First-principles data

When As-site Ge (Ge_{As}) in BaRu₂AsP (space group I4mm, No. 107) (1 out of 5) is calculated with HSE06, the density of states N(E) averaged over approximately E_F ± 0.4 eV is 0.251 states/eV per atom.